Computed values

According to RPBE on rescaled r2SCAN geometries, the defect pair of tungsten and off-center fluorine, each replacing one molybdenum atom, in Mo (Im-3m) (supercell size: 108 sites) (remark: the same calculation in r2SCAN missed its lab check on indium's pairs in Cu and Ag; may include binding to the vacancy beside F) has an E_b of the most stable configuration found (E_b > 0 for attraction) of 0.007 eV.
At the r2SCAN meta-GGA level, the Mg_Ru + O_i defect complex in Ru (P6_3/mmc) (96-site supercell, pair separation 3.11 Å, 2 common host neighbors, O coordinated by 4 Ru) (remark: not checked against measurements) shows an E_b (positive if bound) of 0.170 eV.
At the PBEsol on rescaled r2SCAN geometries level, the H_i-N_i defect pair in Rh (Fm-3m) (supercell size: 108 sites) (remark: not checked against measurements) shows an E_b of the most stable configuration found (E_b > 0 for attraction) of -0.016 eV.
At the r2SCAN+rVV10 level, single Ca adatom on a free-standing pristine 1T-ZrS2 monolayer (remark: this method missed its lab check) shows a binding energy at the most stable site, relative to the free atom (positive = bound) of 4.15 eV and a formation energy at the most stable site, referenced to bulk Ca of -1.91 eV.
At the r2SCAN meta-GGA level, the Ru-C pair (Ru on Cu's site and interstitial C) in CuAl2 (I4/mcm) (θ phase structure, 96-site supercell, 3.92 Å apart, sharing 1 host neighbour, C beside 4 Al) (remark: not checked against measurements; may not be converged with the k-mesh) shows an E_b (positive if bound) of 0.055 eV.
At the RPBE on rescaled r2SCAN geometries level, the substitutional Mo-Ti pair (both on Cu sites) in Cu (Fm-3m) (108-site supercell, pair separation 3.60 Å, lattice-site separation 3.57 Å, 4 common host neighbors) (remark: the same calculation in r2SCAN missed its lab check on indium's pairs in Cu and Ag; the interaction reaches far, so further shells and periodic images may matter) shows an E_b (positive if bound) of 0.143 eV.
At the HSE06+rVV10 on r2SCAN+rVV10 geometries level, one Y atom on a free-standing 1H-MoSe2 sheet with a MoSe3 vacancy complex cut from the top side, three Se neighbours of the missing Mo being absent (remark: the same calculation in r2SCAN+rVV10 missed its lab check) shows a binding energy at the most stable site, relative to the free atom (positive = bound) of 6.96 eV, a transition-state energy for penetration relative to the free atom of -6.46 eV, a ΔE at the most stable site, relative to an adatom on the defect-free sheet of -4.88 eV and an energy difference between the penetration transition state and an adatom on the pristine sheet, positive if the transition state is higher of -4.38 eV.